{"formula": "(101) face of alpha-cristobalite SiO₂ carrying 4.9 hydroxyls per square nanometre as single silanols", "case": "Fe atom (in FeHS; bonded to S, and to 2 O of the surface) of the adsorbed product of the step O-Fe(C5H5)* + H2S → O-Fe(SH)* + CpH (earlier: FeCp2 binds at O-H and loses Cp as CpH), adsorption density 0.61 nm⁻²", "xc": "r²SCAN+rVV10", "remark": "the product may have lower forms", "Fe–S bond length [Å]": 2.24, "shortest Fe–O bond length to the surface [Å]": 1.82, "longest Fe–O bond length to the surface [Å]": 2.08, "vertical position with respect to the top non-H surface atom prior to adsorption [Å]": 0.5}